Compound  Case  Theory  Remark  Result
bare Ta(110) surface  ordered monolayer of the carboxylic acid C7H5F9O2 (R-COOH → RCOO* + ½ H2, R = 1H,1H,2H,2H-perfluorohexyl), 3.72 molecules per square nanometre, with 2 in the computational cell  rev-vdW-DF2  not checked against measurements; a carboxylate has bent over, and binds through its carbon too  average reaction energy per adsorbate (uncoated surface and gas as reference, negative = favourable) -3.87 eV; grafting energy per unit area from the vapour onto the ungrafted surface (negative = favourable) -14.4 eV/nm²
clean MgO(100) surface  ordered monolayer of the alcohol C18H38O (R-OH → RO* + H*, R = octadecyl, H* on a surface anion), 3.25 molecules per square nanometre, with 2 in the computational cell  optB88-vdW on rev-vdW-DF2 geometries  not checked against measurements; protons moved, so the layer isn't quite the equation's product  average reaction energy per adsorbate (uncoated surface and gas as reference, negative = favourable) -2.83 eV